Simulation summary

adsorbed NbI3 on Si-terminated NbSi2(10-12) by rev-vdW-DF2 (remark: this method missed its lab check on binding energies; the surface itself rearranges) → harmonic Gibbs free energy of adsorption at 10 Pa and 200 °C -3.58 eV, harmonic Gibbs free energy of adsorption at 10 Pa and 300 °C -3.27 eV, harmonic Gibbs free energy of adsorption at 10 Pa and 400 °C -2.96 eV
C2H6/Ru(10-15) adsorption system by r2SCAN+rVV10//rev-vdW-DF2 (remark: the same calculation in rev-vdW-DF2 missed its lab check on binding energies) → harmonic Gibbs free energy of adsorption at 10 Pa and 200 °C 0.35 eV, harmonic Gibbs free energy of adsorption at 10 Pa and 300 °C 0.56 eV, harmonic Gibbs free energy of adsorption at 10 Pa and 400 °C 0.76 eV
adsorbed Al(CH3)2Br on Al-terminated Al3Ti(110) by r2SCAN+rVV10//rev-vdW-DF2 (remark: the same calculation in rev-vdW-DF2 missed its lab check on binding energies; an adsorbate has partly split; some starts fell apart, so it may be short-lived) → harmonic Gibbs free energy of adsorption at 10 Pa and 200 °C 0.11 eV, harmonic Gibbs free energy of adsorption at 10 Pa and 300 °C 0.38 eV, harmonic Gibbs free energy of adsorption at 10 Pa and 400 °C 0.64 eV
CH3NCH2 adsorbed on Al-terminated Al3Ta(110) by r2SCAN+rVV10//rev-vdW-DF2 (remark: the same calculation in rev-vdW-DF2 missed its lab check on binding energies) → harmonic Gibbs free energy of adsorption at 10 Pa and 200 °C -0.29 eV, harmonic Gibbs free energy of adsorption at 10 Pa and 300 °C -0.01 eV, harmonic Gibbs free energy of adsorption at 10 Pa and 400 °C 0.26 eV
HfCl4* on Hf/N-terminated HfN(100) by r2SCAN+rVV10//rev-vdW-DF2 (remark: the same calculation in rev-vdW-DF2 missed its lab check on binding energies; the program warned about an electronic state) → harmonic Gibbs free energy of adsorption at 10 Pa and 200 °C -3.55 eV, harmonic Gibbs free energy of adsorption at 10 Pa and 300 °C -3.27 eV, harmonic Gibbs free energy of adsorption at 10 Pa and 400 °C -2.99 eV
SiH3CH3 adsorbed on Si-terminated MnP-type RhSi(011) (axes b < a < c) by optB88-vdW//rev-vdW-DF2 (remark: the same calculation in rev-vdW-DF2 missed its lab check on binding energies) → harmonic Gibbs free energy of adsorption at 10 Pa and 200 °C 0.66 eV, harmonic Gibbs free energy of adsorption at 10 Pa and 300 °C 0.89 eV, harmonic Gibbs free energy of adsorption at 10 Pa and 400 °C 1.11 eV
CH3CH(CH3)NH2* on Al/Ni-terminated NiAl(110) by r2SCAN+rVV10//rev-vdW-DF2 (remark: the same calculation in rev-vdW-DF2 missed its lab check on binding energies) → harmonic Gibbs free energy of adsorption at 10 Pa and 200 °C 0.04 eV, harmonic Gibbs free energy of adsorption at 10 Pa and 300 °C 0.29 eV, harmonic Gibbs free energy of adsorption at 10 Pa and 400 °C 0.54 eV
SiCl2–MoSi2(110) adsorption system (tetragonal substrate, molybdenum/silicon surface termination) by rev-vdW-DF2 (remark: this method missed its lab check on binding energies) → harmonic Gibbs free energy of adsorption at 10 Pa and 200 °C -1.09 eV, harmonic Gibbs free energy of adsorption at 10 Pa and 300 °C -0.84 eV, harmonic Gibbs free energy of adsorption at 10 Pa and 400 °C -0.59 eV
HMe-amd adsorbed on Al/Sc-terminated Al3Sc(111), HMe-amd: N,N'-dimethylacetamidine by optB88-vdW//rev-vdW-DF2 (remark: the same calculation in rev-vdW-DF2 missed its lab check on binding energies) → harmonic Gibbs free energy of adsorption at 10 Pa and 200 °C -0.28 eV, harmonic Gibbs free energy of adsorption at 10 Pa and 300 °C 0.03 eV, harmonic Gibbs free energy of adsorption at 10 Pa and 400 °C 0.34 eV
Hhfac adsorbed on Ir(211), Hhfac: hexafluoroacetylacetone (enol) by RPBE//rev-vdW-DF2 (remark: the same calculation in rev-vdW-DF2 missed its lab check on binding energies) → harmonic Gibbs free energy of adsorption at 10 Pa and 200 °C 0.72 eV, harmonic Gibbs free energy of adsorption at 10 Pa and 300 °C 1.02 eV, harmonic Gibbs free energy of adsorption at 10 Pa and 400 °C 1.32 eV
CH2CCHCCH adsorbed on Al-terminated θ-CuAl2(001) by RPBE//rev-vdW-DF2 (remark: the same calculation in rev-vdW-DF2 missed its lab check on binding energies) → harmonic Gibbs free energy of adsorption at 10 Pa and 200 °C -0.86 eV, harmonic Gibbs free energy of adsorption at 10 Pa and 300 °C -0.54 eV, harmonic Gibbs free energy of adsorption at 10 Pa and 400 °C -0.21 eV
adsorbed MoOCl4 on Si-terminated Mo3Si(110) by optB88-vdW//rev-vdW-DF2 (remark: the same calculation in rev-vdW-DF2 missed its lab check on binding energies) → harmonic Gibbs free energy of adsorption at 10 Pa and 200 °C -2.07 eV, harmonic Gibbs free energy of adsorption at 10 Pa and 300 °C -1.78 eV, harmonic Gibbs free energy of adsorption at 10 Pa and 400 °C -1.50 eV
Al(C2H5)2Br adsorbed on Al-terminated γ-TiAl(110) by r2SCAN+rVV10//rev-vdW-DF2 (remark: the same calculation in rev-vdW-DF2 missed its lab check on binding energies; some starts fell apart, so it may be short-lived; the slab's lower magnetic state isn't used) → harmonic Gibbs free energy of adsorption at 10 Pa and 200 °C -0.28 eV, harmonic Gibbs free energy of adsorption at 10 Pa and 300 °C 0.00 eV, harmonic Gibbs free energy of adsorption at 10 Pa and 400 °C 0.29 eV
SiH2Cl2 adsorbed on Ni-terminated δ-Ni2Si(100) (axes b < a < c) by r2SCAN+rVV10//rev-vdW-DF2 (remark: the same calculation in rev-vdW-DF2 missed its lab check on binding energies) → harmonic Gibbs free energy of adsorption at 10 Pa and 200 °C -0.92 eV, harmonic Gibbs free energy of adsorption at 10 Pa and 300 °C -0.67 eV, harmonic Gibbs free energy of adsorption at 10 Pa and 400 °C -0.42 eV
SiHI3 adsorbed on Ni/Si-terminated NiSi(111) by r2SCAN+rVV10//rev-vdW-DF2 (remark: the same calculation in rev-vdW-DF2 missed its lab check on binding energies) → harmonic Gibbs free energy of adsorption at 10 Pa and 200 °C 0.48 eV, harmonic Gibbs free energy of adsorption at 10 Pa and 300 °C 0.75 eV, harmonic Gibbs free energy of adsorption at 10 Pa and 400 °C 1.00 eV
CH3CCH/Rh(211) adsorption system by optB88-vdW//rev-vdW-DF2 (remark: the same calculation in rev-vdW-DF2 missed its lab check on binding energies) → harmonic Gibbs free energy of adsorption at 10 Pa and 200 °C -1.63 eV, harmonic Gibbs free energy of adsorption at 10 Pa and 300 °C -1.36 eV, harmonic Gibbs free energy of adsorption at 10 Pa and 400 °C -1.10 eV
adsorbed MoBr4 on β-phase Mo2N(001) with a mixed Mo–N termination by r2SCAN+rVV10//rev-vdW-DF2 (remark: the same calculation in rev-vdW-DF2 missed its lab check on binding energies; may include the slab's own magnetism) → harmonic Gibbs free energy of adsorption at 10 Pa and 200 °C -5.17 eV, harmonic Gibbs free energy of adsorption at 10 Pa and 300 °C -4.87 eV, harmonic Gibbs free energy of adsorption at 10 Pa and 400 °C -4.57 eV
adsorbed SiF2I2 on Si-terminated Mo5Si3(110) by rev-vdW-DF2 (remark: this method missed its lab check on binding energies) → harmonic Gibbs free energy of adsorption at 10 Pa and 200 °C 0.72 eV, harmonic Gibbs free energy of adsorption at 10 Pa and 300 °C 0.98 eV, harmonic Gibbs free energy of adsorption at 10 Pa and 400 °C 1.24 eV
TiI3 adsorbed on C54-TiSi2(111) with Si termination by RPBE//rev-vdW-DF2 (remark: the same calculation in rev-vdW-DF2 missed its lab check on binding energies) → harmonic Gibbs free energy of adsorption at 10 Pa and 200 °C 0.12 eV, harmonic Gibbs free energy of adsorption at 10 Pa and 300 °C 0.39 eV, harmonic Gibbs free energy of adsorption at 10 Pa and 400 °C 0.67 eV
adsorbed CH3 on Si-terminated CoSi2(111) by optB88-vdW//rev-vdW-DF2 (remark: the same calculation in rev-vdW-DF2 missed its lab check on binding energies) → harmonic Gibbs free energy of adsorption at 10 Pa and 200 °C -1.07 eV, harmonic Gibbs free energy of adsorption at 10 Pa and 300 °C -0.83 eV, harmonic Gibbs free energy of adsorption at 10 Pa and 400 °C -0.59 eV
HN(CH3)2* on Al/Co-terminated CoAl(110) by r2SCAN+rVV10//rev-vdW-DF2 (remark: the same calculation in rev-vdW-DF2 missed its lab check on binding energies; the slab's lower magnetic state isn't used) → harmonic Gibbs free energy of adsorption at 10 Pa and 200 °C 0.04 eV, harmonic Gibbs free energy of adsorption at 10 Pa and 300 °C 0.31 eV, harmonic Gibbs free energy of adsorption at 10 Pa and 400 °C 0.56 eV
Al(CH2CHCH2)(N(CH3)2)2(ads) on IrAl(110) with Al/Ir surface termination by optB88-vdW//rev-vdW-DF2 (remark: the same calculation in rev-vdW-DF2 missed its lab check on binding energies) → harmonic Gibbs free energy of adsorption at 10 Pa and 200 °C -1.88 eV, harmonic Gibbs free energy of adsorption at 10 Pa and 300 °C -1.52 eV, harmonic Gibbs free energy of adsorption at 10 Pa and 400 °C -1.16 eV
AlH(N(CH3)2)2(ads) on RhAl(110) with Al/Rh surface termination by rev-vdW-DF2 (remark: this method missed its lab check on binding energies) → harmonic Gibbs free energy of adsorption at 10 Pa and 200 °C -1.81 eV, harmonic Gibbs free energy of adsorption at 10 Pa and 300 °C -1.50 eV, harmonic Gibbs free energy of adsorption at 10 Pa and 400 °C -1.19 eV
adsorbed TaF3 on Si-terminated TaSi2(10-12) by r2SCAN+rVV10//rev-vdW-DF2 (remark: the same calculation in rev-vdW-DF2 missed its lab check on binding energies; some starts fell apart, so it may be short-lived) → harmonic Gibbs free energy of adsorption at 10 Pa and 200 °C -2.09 eV, harmonic Gibbs free energy of adsorption at 10 Pa and 300 °C -1.83 eV, harmonic Gibbs free energy of adsorption at 10 Pa and 400 °C -1.56 eV